Calculated properties

revTPSS predicts that ZnOs₂Co₂₀B₆ (#225) has a formation energy per atom of -0.17 eV/atom.

r2SCAN meta-GGA gives TiNiTe₃ (#148) a formation energy per atom of -0.49 eV/atom.

r2SCAN meta-GGA predicts that Ca4Nd2Sn2CO (P4/mmm) has a formation energy per atom of -1.18 eV/atom.

r2SCAN meta-GGA predicts that Be₅Si₃ (#63) has a formation energy per atom of 0.31 eV/atom.

r²SCAN+rVV10 predicts that CdPbRb₂Br₄Cl₂ (#14) has a formation energy per atom of -1.56 eV/atom.

r2SCAN meta-GGA gives Be₁₈Si₅C₁₄ (#115) a formation energy per atom of -0.26 eV/atom.

r2SCAN meta-GGA predicts that PtYAsO₆ (#149) has a formation energy per atom of -1.90 eV/atom.

HSE06 hybrid DFT gives wurtzite GeSi (P63mc) a formation energy per atom of 0.03 eV/atom.

r2SCAN meta-GGA predicts that SnSr₃S (#62) has a formation energy per atom of -1.39 eV/atom.

r2SCAN meta-GGA predicts that Ba2HfTiO6 (Fm-3m) has a formation energy per atom of -3.53 eV/atom.

r2SCAN meta-GGA gives GaCdTlRb₂Se₄ (#19) a formation energy per atom of -0.99 eV/atom.

r²SCAN+rVV10 gives GaZnAsS (#160) a formation energy per atom of -0.67 eV/atom.

r²SCAN+rVV10 gives InSbTe₃ (#11) a formation energy per atom of -0.26 eV/atom.

r²SCAN+rVV10 gives CuPt-ordered In2AsP (R3m) a formation energy per atom of -0.35 eV/atom.

r2SCAN meta-GGA gives Ta2CAs (P63/mmc) a formation energy per atom of -0.67 eV/atom.

DFT (PBEsol) predicts that Pt₂BaB₂ (#139) has a formation energy per atom of -0.36 eV/atom.

HSEsol gives Al₂GaOsReSi (#5) a formation energy per atom of -0.52 eV/atom.

r²SCAN+rVV10 predicts that Zn₃MgN₂I₂ (#61) has a formation energy per atom of -0.52 eV/atom.

r²SCAN+rVV10 gives actinium oxide iodide (#44) a formation energy per atom of -3.02 eV/atom.

r2SCAN meta-GGA gives V6IrSi (F4132) a formation energy per atom of -0.54 eV/atom.

r2SCAN meta-GGA gives Ta₃SrO₈ (#65) a formation energy per atom of -3.12 eV/atom.

r²SCAN+rVV10 predicts that ruthenium diiodide (#164) has a formation energy per atom of -0.08 eV/atom.

r2SCAN meta-GGA gives Hf3ZrO8 (P1) a formation energy per atom of -3.79 eV/atom.

r²SCAN+rVV10 predicts that Mg2HfN2 (P-3m1) has a formation energy per atom of -1.28 eV/atom.

r2SCAN meta-GGA gives Ti3W (Fm-3m) a formation energy per atom of 0.06 eV/atom.

r2SCAN meta-GGA gives PbP₂N₄ (#173) a formation energy per atom of -0.40 eV/atom.

r2SCAN meta-GGA predicts that TiZnCu₂S₄ (#82) has a formation energy per atom of -0.90 eV/atom.

r²SCAN+rVV10 gives Al₅Se₈ (#166) a formation energy per atom of -0.80 eV/atom.

r²SCAN+rVV10 gives Al9O12(NO2)F2 (P-1) a formation energy per atom of -3.07 eV/atom.

r²SCAN+rVV10 predicts that Au₂SiTe₃ (#9) has a formation energy per atom of -0.01 eV/atom.

HSE06+D3 predicts that dipotassium monoxide (#164) has a formation energy per atom of -1.06 eV/atom. Experimentally, K2O (Fm-3m) has a formation enthalpy of -361.5 kJ/mol (298 K).

r2SCAN meta-GGA predicts that V₂SnO₇ (#205) has a formation energy per atom of -2.30 eV/atom.